Q: What does r²SCAN give for a neutral La vacancy (site 2 of 2) in La6NSe3S2 (space group C2/m) (36-atom cell)?
A: The mean outward relaxation of the nearest neighbours around the defect is 0.066 Å and the largest displacement magnitude among host-lattice atoms is 0.407 Å.

Q: What does r²SCAN give for a neutral Ge antisite on the Ru site (GeRu) in Ru₂LaGeP (space group I4mm, #107) (25-atom simulation cell)?
A: The mean outward relaxation of the nearest neighbours around the defect is 0.122 Å and the largest displacement magnitude among host-lattice atoms is 0.209 Å.

Q: What does PBEsol give for a neutral Ta vacancy in FeTa2O6 (space group C2/m) (36-atom cell)?
A: The mean outward relaxation of the nearest neighbours around the defect is 0.167 Å and the largest displacement magnitude among host-lattice atoms is 1.023 Å.

Task: estimate the r²SCAN result for a neutral S vacancy defect (VS) in In₃AsS₂ (space group Immm, #71) (30-atom simulation cell).
Answer: mean outward relaxation of the nearest neighbours around the defect -0.258 Å and largest displacement magnitude among host-lattice atoms 0.818 Å

Q: What does r²SCAN give for a neutral Ti vacancy defect (VTi) (site 1 of 3) in InCu₄Ti₃ (space group P4/mmm, #123) (32-atom simulation cell)?
A: The mean outward relaxation of the nearest neighbours around the defect is -0.192 Å and the largest displacement magnitude among host-lattice atoms is 0.192 Å.

Q: What does r²SCAN give for a neutral Pb vacancy defect (VPb) (site 2 of 2) in TiZr₂Pb₃O₉ (space group Amm2, #38) (30-atom simulation cell)?
A: The mean outward relaxation of the nearest neighbours around the defect is 0.222 Å and the largest displacement magnitude among host-lattice atoms is 0.282 Å.

Task: estimate the rVV10 result for a neutral Mn vacancy defect (VMn) (site 2 of 3) in Mn₃Se₄Te₂ (space group P3m1, #156) (36-atom simulation cell).
Answer: mean outward relaxation of the nearest neighbours around the defect 0.011 Å and largest displacement magnitude among host-lattice atoms 0.206 Å

Task: estimate the r2SCAN+D3(BJ) result for a neutral Sb-on-Te antisite (next to 2 Bi and 4 Sb) in BiSb5Se6Te3 (space group P1) (30-atom cell).
Answer: mean outward relaxation of the nearest neighbours around the defect -0.073 Å and largest displacement magnitude among host-lattice atoms 0.256 Å

Q: What does r²SCAN give for a neutral N vacancy defect (VN) (site 3 of 3) in TiHf₅C₃N₃ (space group P3m1, #156) (36-atom simulation cell)?
A: The mean outward relaxation of the nearest neighbours around the defect is 0.058 Å and the largest displacement magnitude among host-lattice atoms is 0.078 Å.

Q: What does HSE06 give for a neutral Se vacancy defect (VSe) (next to 3 Pb and 3 Sn) in SnPb₂Se₂Te (space group P3m1, #156) (24-atom simulation cell)?
A: The mean outward relaxation of the nearest neighbours around the defect is -0.135 Å and the largest displacement magnitude among host-lattice atoms is 0.415 Å.

Q: What does r²SCAN give for a neutral S vacancy defect (VS) in marcasite iron(II) disulfide (24-atom simulation cell)?
A: The mean outward relaxation of the nearest neighbours around the defect is -0.010 Å and the largest displacement magnitude among host-lattice atoms is 0.236 Å.

Task: estimate the HSE06 result for a neutral Ga vacancy defect (VGa) (site 1 of 3) in Ga₃Sr₃N₅ (space group P1̄, #2) (44-atom simulation cell).
Answer: mean outward relaxation of the nearest neighbours around the defect 0.192 Å and largest displacement magnitude among host-lattice atoms 0.383 Å

Q: What does r²SCAN give for a neutral Mg vacancy defect (VMg) (next to 4 S) in Zn₂MgS₂Se (space group P3m1, #156) (48-atom simulation cell)?
A: The mean outward relaxation of the nearest neighbours around the defect is 0.010 Å and the largest displacement magnitude among host-lattice atoms is 0.059 Å.

Task: estimate the r²SCAN result for a neutral Pd vacancy defect (VPd) in pyrite-type palladium pernitride (48-atom simulation cell).
Answer: mean outward relaxation of the nearest neighbours around the defect 0.097 Å and largest displacement magnitude among host-lattice atoms 0.106 Å

Task: estimate the r²SCAN result for a neutral Rb-on-Sr antisite in Rb2SrCaAs2 (space group P-4m2) (24-atom cell).
Answer: mean outward relaxation of the nearest neighbours around the defect 0.172 Å and largest displacement magnitude among host-lattice atoms 0.173 Å

Task: estimate the r²SCAN result for a neutral Ta-on-Nb antisite (site 1 of 3) in Hf4TaNb3N8 (space group Pm) (32-atom cell).
Answer: mean outward relaxation of the nearest neighbours around the defect -0.018 Å and largest displacement magnitude among host-lattice atoms 0.023 Å

Task: estimate the r²SCAN result for a neutral Ga vacancy defect (VGa) in Ga₄Rh₂Mn (space group P4/mmm, #123) (28-atom simulation cell).
Answer: mean outward relaxation of the nearest neighbours around the defect -0.028 Å and largest displacement magnitude among host-lattice atoms 0.156 Å

Task: estimate the PBEsol result for a neutral Ga antisite on the Sb site (GaSb) (next to 1 Al and 3 Ga) in Al₃Ga₅As₆Sb₂ (space group Pm, #6) (32-atom simulation cell).
Answer: mean outward relaxation of the nearest neighbours around the defect -0.116 Å and largest displacement magnitude among host-lattice atoms 0.155 Å

Task: estimate the r²SCAN result for a neutral Lu vacancy in Ra2LuMoO6 (space group Fm-3m) (40-atom cell).
Answer: mean outward relaxation of the nearest neighbours around the defect 0.130 Å and largest displacement magnitude among host-lattice atoms 0.142 Å

Q: What does r²SCAN give for a neutral Na vacancy defect (VNa) (site 2 of 2) in AgNa₄I₅ (space group R3̄m, #166) (30-atom simulation cell)?
A: The mean outward relaxation of the nearest neighbours around the defect is 0.067 Å and the largest displacement magnitude among host-lattice atoms is 0.194 Å.

Task: estimate the r²SCAN result for a neutral As vacancy (next to 2 Ga and 2 In) in In7GaP6As2 (space group Pm) (32-atom cell).
Answer: mean outward relaxation of the nearest neighbours around the defect -0.081 Å and largest displacement magnitude among host-lattice atoms 0.546 Å

Q: What does r²SCAN give for a neutral Se-on-S antisite in La4IrSe2S (space group P2/m) (32-atom cell)?
A: The mean outward relaxation of the nearest neighbours around the defect is 0.051 Å and the largest displacement magnitude among host-lattice atoms is 0.059 Å.

Task: estimate the r²SCAN result for a neutral Co vacancy defect (VCo) in AlCoBe₄ (space group F4̄3m, #216) (48-atom simulation cell).
Answer: mean outward relaxation of the nearest neighbours around the defect 0.031 Å and largest displacement magnitude among host-lattice atoms 0.047 Å

Task: estimate the r²SCAN result for a neutral Au vacancy defect (VAu) in BiAuSr₂ (space group P4/mmm, #123) (32-atom simulation cell).
Answer: mean outward relaxation of the nearest neighbours around the defect 0.109 Å and largest displacement magnitude among host-lattice atoms 0.347 Å